{"compound": "Fe11Si5", "space_group": "#139", "method": "r²SCAN", "volume [A^3/atom]": 10.6}